Calculations on vanadium (V, which isn't a vacancy) on Al's site in GaAl7N8 [Cm] (an ordered alloy, on the 4b site with 4 N neighbours at a mean 1.89 Å) with r²SCAN with HSE06 band edges (remark: this method missed its lab check on levels) yield a zero phonon line (electron capture at charge +1) of 2.66 eV, a relaxation energy (electron capture at charge +1) of 0.69 eV, a mean phonon energy (electron capture at charge +1) of 91 meV, a lower bound on the Huang Rhys factor (electron capture at charge +1) of 7.6, a classical barrier to nonradiative capture (electron capture at charge +1) of 1.41 eV and an emission width at 300 K (electron capture at charge +1) of 0.61 eV.

Calculations on initially bare diamond(100), with symmetric dimers (2×1), after adsorbing 7.9 HF per nm² (in-plane supercell area: 1.01 nm2) with r²SCAN+rVV10 (remark: r2SCAN+rVV10's magnetism here may be an artefact) yield a mean Bader charge (added H bonded to 1 C) of 0.08 e and a mean H-C bond length (added H bonded to 1 C) of 1.088 Å.

With HSE06 on r²SCAN+rVV10 geometries, we obtain for a free-standing (011) slab of polar orthorhombic (Pca21) HfO₂ with 8 cation layers (substitutional N (positive side) and F (negative side) on O sites, 1 of each per 37 Å², polar c-axis) (remark: not checked against measurements; the bare film is only metastable) an energy change from the bare film (per pair of charges put on the faces, taking up HF and NH3 and giving off H2O, negative if favorable) of -0.105 eV and a change in ionisation energy from the bare film (from the bulk band edge, mean of both faces) of 0.19 eV.

Calculations on an O atom (neighbours Ga at 1.86 Å (which has 5 O), Zn at 2.01 Å (4 O), In at 2.08 Å (5 O)) in non-crystalline In–Ga–Zn oxide with [In]:[Ga]:[Zn] = 2:1:2 (sample 5, generated by quenching, no defect introduced, smeared by 1 eV, energy axis anchored to the peak position measured for ZnO) with LAK with a full core hole on r²SCAN geometries (remark: not checked against measurements; a learned potential made the glass) yield a peak cross-section of the O K-edge absorption (1st of 3 peaks) of 0.99 Mb, a peak cross-section of the O K-edge absorption (2nd of 3 peaks) of 0.88 Mb and a peak cross-section of the O K-edge absorption (3rd of 3 peaks) of 0.49 Mb.

Calculations on the reaction Al* + 3 F* + NH3(g) → Al vacancy + AlF2(NH2)(g) + HF(g) at a top Al atom (originally bonded to 3 O and 3 F) on fluorinated α-Al₂O₃ (0001) surface with an F coverage of 15.3 nm⁻² (in-plane supercell area: 1.37 nm2) with r²SCAN+rVV10 (remark: this method missed its lab check on which materials etch) yield an overall reaction energy per atom removed of 5.72 eV.

Calculations on the reaction Al* + 3 F* + 3 Hacac(g) → Al vacancy + Al(acac)3(g) + 3 HF(g) at a top Al atom (originally bonded to 6 F) on α-AlF3(01-12) at its sixfold site (1.92 nm² cell) with r²SCAN+rVV10 (remark: this method missed its lab check on which materials etch) yield an overall reaction energy per atom removed of 4.54 eV.

Calculations on a lone Cl ad-atom on Al(100) with r²SCAN+rVV10 yield a distance to the nearest Al atom (at the easiest hop's saddle) of 2.21 Å, a height above the clean surface's outermost atom (at the easiest hop's saddle) of 2.05 Å and a magnitude of its Hirshfeld spin moment (at the easiest hop's saddle) of 0.00 μB.

With LAK ΔSCF on r²SCAN geometries, we obtain for an In atom (neighbours O at 2.09, 2.10, 2.15, 2.15 and 2.20 Å; nearest metal Zn at 2.99 Å; 2.35 Å from the defect) at an O vacancy (charge +2; the missing O was bonded to 4 In; nearest metals In at 2.2 Å, In at 2.3 Å, In at 2.4 Å, In at 2.8 Å and Zn at 3.2 Å) in amorphous In-Zn oxide (In:Zn = 1:1) (remark: not checked against measurements; a learned potential made the glass; without the cell's charged background, about 0.2 eV higher per unit of positive charge) a core-level In 3d binding-energy shift (relative to its element's mean in the defect-free film) of 0.29 eV.

With B3LYP-D4/C-PCM, we obtain for the second transition state in the aqueous oxidation of the Si-H bond of Si(SiH3)F2-H (a cluster model of silicon) by H2SO5 (3 further explicit waters, etchant at 1 mol/L, its parts already together, multistep oxidation; at this point: H-O forms, Si-H breaks, O-O breaks and H transfer) a Si-H distance (bond to the leaving group) of 1.576 Å and a magnitude of the imaginary frequency of 478 cm-1.

With r2SCAN, we obtain for an added Mg atom in a-Ru₄₆W₂₈N₂₆ (atom relaxed after insertion at the largest voids, unweighted mean over sites) (remark: a learned potential made the glass) a Bader charge of Mg (at the easiest hop's saddle) of 1.66 e, a Bader volume of Mg (at the easiest hop's saddle) of 5.0 Å³, a magnetic moment of Mg (at the easiest hop's saddle) of 0 μB and a distance from Mg to its nearest atom (at the easiest hop's saddle) of 2.00 Å.

Calculations on Rh on Si's site in beta-Si3N4 [P63/m] (charge +1, no free-carrier scattering, 1e20 defects/cm³, averaged over directions) with r²SCAN + T-matrix and Boltzmann transport (remark: this method missed its lab check on dopants that give free carriers; the defect's scattering is probably a little low; may not be converged in the phonon mesh; this method makes the pure crystal's conductivity far too high) yield a lattice thermal conductivity at 300 K (free paths limited by boundaries to 20 nm) of 16.3 W/(m K), a lattice thermal conductivity at 300 K (free paths limited by boundaries to 100 nm) of 27.4 W/(m K) and a lattice thermal conductivity at 300 K (free paths limited by boundaries to 1000 nm) of 39.9 W/(m K).

Calculations on the precursor complex in the gas-phase ligand metathesis of Ni(C₂H₅)Cl with Zn(C₂H₅)₂ giving Ni(C₂H₅)₂ and Zn(C₂H₅)Cl (singlet state) with ωB97X-D3(BJ) yield a Zn-Cl distance (bond that the reaction forms) of 2.56 Å and a Zn-Cl Mayer bond order (bond that the reaction forms) of 0.31.

With PBEsol on HSE06 geometries, we obtain for the F_O–Ga_Zr pair in monoclinic zirconium dioxide (charge +1, spin 1/2, on the O site with 3 Zr at a mean 2.09 Å, about C1 symmetry, nucleus: Zr with 7 O at 2.03 to 2.30 Å, 2.3 Å from the atom with the most spin) (remark: a lower, rearranged state exists; the isotropic part lacks core polarization) an axial ⁹¹Zr hyperfine coupling b (A∥ = a + 2b) of 0.32 MHz.

With HSE06, we obtain for an added N atom (bonded to 1 O at 1.19 Å, 1 Si at 1.85 Å and 1 Hf at 2.44 Å; 0.6 Å into the amorphous SiO2 from the interface) at an O vacancy with added N (charge +3; 0.6 Å into the amorphous SiO2 from the interface) in a stack of (001)-oriented monoclinic HfO₂ on amorphous SiO₂ (remark: one small model of the interface; includes a wider rearrangement of the stack; atoms move off their sites; the atoms were relaxed in a higher electronic state) an intrinsic-atomic-orbital (IAO) charge of N (ground state) of -0.16 e.

Calculations on SiHBr(ads) → SiBr(ads) + H(ads) on clean Si-terminated ZrSi₂(021), axes c < a < b with harmonic transition-state theory on RPBE//rev-vdW-DF2 yield a log10 of the forward rate constant in s⁻¹ (200 °C) of 10.5, a log10 of the forward rate constant in s⁻¹ (300 °C) of 10.9, a log10 of the forward rate constant in s⁻¹ (400 °C) of 11.2 and a log10 of the backward rate constant in s⁻¹ (300 °C, per site at unit coverages) of 5.2.

Calculations on the Cu-O pair (Cu on Co's site and interstitial O) in Co [Fm-3m] (108-site supercell, 3.95 Å apart, sharing 1 host neighbour, O beside 6 Co) with r2SCAN yield a shortest O-Co distance of 1.92 Å.